## Al2Y2ScN5 (space group #160), constrained to the ScIn2Al2N5 lattice
DFT (PBEsol) results
remark: doubtful
effective mass of electrons: 0.34 m₀

## AlIn4P5 (space group #160), ε_[0001] = -2%, uniaxial
r2SCAN+rVV10 results
effective mass of electrons: 0.11 m₀

## TiO2 (titanium(IV) oxide) (space group #20)
PBE+U results
effective mass of electrons: 1.17 m₀
lab value: TiO2 (anatase, I41/amd): electron mass = 1 m_e (single crystal)

## HfMgSi2O7 (space group #5), +2.4% (010) biaxial strain
DFT (PBE) results
effective mass of electrons: 0.51 m₀